First-principles data

compound & symmetry & functional & Y 4d orbital occupancy per atom & normalized first moment of the occupied Y 4d projected density of states about E$_{F}$ [eV] & Sb 5s orbital occupancy per atom & normalized first moment of the occupied Sb 5s projected density of states about E$_{F}$ [eV] & Sb 5p orbital occupancy per atom & normalized first moment of the occupied Sb 5p projected density of states about E$_{F}$ [eV] \\
\hline
Sb$_{4}$TeY$_{5}$ & I4/mmm & r²SCAN+rVV10 & 2.0 & -3.07 & 1.5 & -9.56 & 3.9 & -2.68 \\